DFT results

a free-standing (110) film of 5 cation layers cut from rock salt (Fm-3m) ZnO (bare) was studied in r²SCAN+rVV10 (remark: not checked against measurements), where its surface stress along the cell's 3.01 Å edge (positive if tensile) equals -2.16 N/m, its surface stress perpendicular to the cell's 3.01 Å edge (positive if tensile) equals 7.24 N/m and its magnitude of the shear surface stress along the cell's 3.01 Å edge equals 0.01 N/m.